According to r2SCAN, YMnAl2 in Cmcm (remark: metallic, and in good metals electrons carry most of the heat) has a Pugh's ratio B/G of 1.36, a longitudinal wave velocity of 6.06 km s⁻¹, a shear wave velocity of 3.69 km s⁻¹, an average sound speed v_avg of 4.08 km s⁻¹, a Debye temp. of 452 K and an amorphous limit of the lattice thermal conductivity of 1.0 W m-1 K-1.
According to r2SCAN, Ca₁₂GaNi₆ in Im-3, No. 204 has a plasma frequency of 2.27 eV, a √⟨v_F²⟩ of 3.33 ×10⁵ m/s, a ρ·λ of 32.8 ×10⁻¹⁶ Ω m² and a transport spin polarisation of -42 %.
At the r2SCAN level, F₅OPRb₂ in I4mm, No. 107 shows an energy above the convex hull of 47 meV per atom, an E_coh per atom of 4.19 eV per atom and a volumetric mass density of 3.48 g/cm³.
At the r2SCAN shifted to the HSE06 gap+SOC level, BiHf₂Ir₂Sb in Pm, No. 6 shows a theoretical offset of the absorption onset above the band gap of 0.00 eV, an energy at which direct absorption first reaches 10 per micrometre of 2.07 eV, an α_dir(589 nm) of 11 per μm and a limiting efficiency of a 0.5-micrometre-thick solar cell based on the direct absorption spectrum of 20.9 %.